First-principles data

| Compound | Theory | Shortest bond from adsorbate O to surface Rh [Å] | Shortest bond from adsorbate C to surface Rh [Å] | Longest C-C bond length within the adsorbate [Å] | C-O bond length within the adsorbate [Å] |
|---|---|---|---|---|---|
| cyclo-C(CH2CH3)(O)CCCHCH adsorbed on Rh(211) | rev-vdW-DF2 | 1.99 | 2.01 | 1.57 | 1.40 |